DFT results

When AuSrF$_4$ (I4/mcm) is calculated with r2SCAN meta-GGA, the average volume of strontium atoms by Bader partitioning is 16.3 Å3, the average volume of gold atoms by Bader partitioning is 20.1 Å3 and the average volume of fluorine atoms by Bader partitioning is 14.4 Å3. When Ti3Ni4Si4 (Immm) is calculated with r2SCAN meta-GGA, the average volume of titanium atoms by Bader partitioning is 10.0 Å3, the average volume of nickel atoms by Bader partitioning is 12.9 Å3 and the average volume of silicon atoms by Bader partitioning is 14.8 Å3. When ErLiGe (P$\bar{6}$2m) is calculated with r2SCAN meta-GGA, the average volume of lithium atoms by Bader partitioning is 3.5 Å3, the average volume of erbium atoms by Bader partitioning is 18.1 Å3 and the average volume of germanium atoms by Bader partitioning is 37.5 Å3. When CrPt9Sb2 (P4/mmm) is calculated with r2SCAN meta-GGA, the average volume of chromium atoms by Bader partitioning is 9.9 Å3, the average volume of platinum atoms by Bader partitioning is 17.0 Å3 and the average volume of antimony atoms by Bader partitioning is 14.9 Å3. When Ag$_4$LaSr (Immm) is calculated with r2SCAN meta-GGA, the average volume of strontium atoms by Bader partitioning is 20.0 Å3, the average volume of lanthanum atoms by Bader partitioning is 24.6 Å3 and the average volume of silver atoms by Bader partitioning is 27.4 Å3. When InCuLa$_2$ (P4/mmm) is calculated with r2SCAN meta-GGA, the average volume of lanthanum atoms by Bader partitioning is 25.2 Å3, the average volume of copper atoms by Bader partitioning is 25.0 Å3 and the average volume of indium atoms by Bader partitioning is 34.5 Å3. When orthorhombic NpO₆SbTl (Imma) is calculated with r²SCAN+U, the average volume of thallium atoms by Bader partitioning is 35.1 Å3, the average volume of neptunium atoms by Bader partitioning is 14.0 Å3, the average volume of antimony atoms by Bader partitioning is 8.9 Å3 and the average volume of oxygen atoms by Bader partitioning is 15.5 Å3. When Ga$_5$CuHf (P4/mmm) is calculated with r2SCAN meta-GGA, the average volume of hafnium atoms by Bader partitioning is 14.9 Å3, the average volume of copper atoms by Bader partitioning is 13.2 Å3 and the average volume of gallium atoms by Bader partitioning is 17.5 Å3. We ran r2SCAN meta-GGA on CuPdSe4 (P2/c) and found that its average volume of copper atoms by Bader partitioning is 12.8 Å3, its average volume of palladium atoms by Bader partitioning is 18.0 Å3 and its average volume of selenium atoms by Bader partitioning is 23.1 Å3. When LaMgPtAl (Cmc21) is calculated with r2SCAN meta-GGA, the average volume of lanthanum atoms by Bader partitioning is 24.0 Å3, the average volume of magnesium atoms by Bader partitioning is 7.6 Å3, the average volume of platinum atoms by Bader partitioning is 36.9 Å3 and the average volume of aluminum atoms by Bader partitioning is 19.0 Å3. We ran r2SCAN meta-GGA on Al$_4$YSr (F$\bar{4}$3m) and found that its average volume of strontium atoms by Bader partitioning is 18.4 Å3, its average volume of yttrium atoms by Bader partitioning is 18.3 Å3 and its average volume of aluminum atoms by Bader partitioning is 23.3 Å3. We ran r2SCAN meta-GGA on GdPb$_4$Sb$_3$O$_{13}$ (R3m) and found that its average volume of lead atoms by Bader partitioning is 22.2 Å3, its average volume of gadolinium atoms by Bader partitioning is 14.3 Å3, its average volume of antimony atoms by Bader partitioning is 9.0 Å3 and its average volume of oxygen atoms by Bader partitioning is 13.8 Å3. We ran r²SCAN+U+rVV10 on CsPbFe2Cl8 (P-1) and found that its average volume of cesium atoms by Bader partitioning is 38.5 Å3, its average volume of lead atoms by Bader partitioning is 24.2 Å3, its average volume of iron atoms by Bader partitioning is 12.2 Å3 and its average volume of chlorine atoms by Bader partitioning is 33.0 Å3. When In$_5$CoSc (P4/mmm) is calculated with r2SCAN meta-GGA, the average volume of scandium atoms by Bader partitioning is 12.9 Å3, the average volume of cobalt atoms by Bader partitioning is 15.4 Å3 and the average volume of indium atoms by Bader partitioning is 23.6 Å3. When PdIrLaGe$_2$ (P4/nmm) is calculated with r2SCAN meta-GGA, the average volume of lanthanum atoms by Bader partitioning is 20.9 Å3, the average volume of iridium atoms by Bader partitioning is 23.0 Å3, the average volume of palladium atoms by Bader partitioning is 19.8 Å3 and the average volume of germanium atoms by Bader partitioning is 16.1 Å3. We ran r2SCAN meta-GGA on Y4Rh2Zn (P4/mmm) and found that its average volume of yttrium atoms by Bader partitioning is 17.6 Å3, its average volume of rhodium atoms by Bader partitioning is 35.5 Å3 and its average volume of zinc atoms by Bader partitioning is 21.8 Å3. We ran r2SCAN meta-GGA on In$_2$La$_5$Ge (Pbam) and found that its average volume of lanthanum atoms by Bader partitioning is 27.8 Å3, its average volume of indium atoms by Bader partitioning is 40.4 Å3 and its average volume of germanium atoms by Bader partitioning is 34.9 Å3. When La2Pd3GaSn4 (P-4m2) is calculated with r2SCAN meta-GGA, the average volume of lanthanum atoms by Bader partitioning is 23.8 Å3, the average volume of palladium atoms by Bader partitioning is 22.9 Å3, the average volume of gallium atoms by Bader partitioning is 19.7 Å3 and the average volume of tin atoms by Bader partitioning is 23.3 Å3. When SnAg$_4$Te$_5$ (I4/m) is calculated with r²SCAN+rVV10, the average volume of silver atoms by Bader partitioning is 19.8 Å3, the average volume of tin atoms by Bader partitioning is 21.4 Å3 and the average volume of tellurium atoms by Bader partitioning is 30.6 Å3. We ran r2SCAN meta-GGA on AuTc(PO4)2 (P-1) and found that its average volume of gold atoms by Bader partitioning is 22.5 Å3, its average volume of technetium atoms by Bader partitioning is 10.4 Å3, its average volume of phosphorus atoms by Bader partitioning is 2.8 Å3 and its average volume of oxygen atoms by Bader partitioning is 14.4 Å3. When Mg2Ni3Zn (P63/mmc) is calculated with r2SCAN meta-GGA, the average volume of magnesium atoms by Bader partitioning is 5.8 Å3, the average volume of nickel atoms by Bader partitioning is 17.8 Å3 and the average volume of zinc atoms by Bader partitioning is 15.5 Å3. We ran r2SCAN meta-GGA on Zr$_2$ScBa$_3$O$_9$ (P$\bar{3}$m1) and found that its average volume of barium atoms by Bader partitioning is 22.7 Å3, its average volume of scandium atoms by Bader partitioning is 8.2 Å3, its average volume of zirconium atoms by Bader partitioning is 9.8 Å3 and its average volume of oxygen atoms by Bader partitioning is 14.1 Å3. We ran r²SCAN+rVV10 on C$_{22}$H$_{26}$CuF$_6$N$_6$O$_2$Si (P$\bar{1}$) and found that its average volume of nitrogen atoms by Bader partitioning is 12.4 Å3, its average volume of hydrogen atoms by Bader partitioning is 5.4 Å3, its average volume of copper atoms by Bader partitioning is 9.7 Å3, its average volume of silicon atoms by Bader partitioning is 2.3 Å3, its average volume of carbon atoms by Bader partitioning is 10.2 Å3 and its average volume of oxygen atoms by Bader partitioning is 15.9 Å3. We ran r2SCAN meta-GGA on VGaSr$_2$O$_6$ (Fm$\bar{3}$m) and found that its average volume of strontium atoms by Bader partitioning is 15.0 Å3, its average volume of gallium atoms by Bader partitioning is 6.6 Å3, its average volume of vanadium atoms by Bader partitioning is 6.1 Å3 and its average volume of oxygen atoms by Bader partitioning is 11.8 Å3.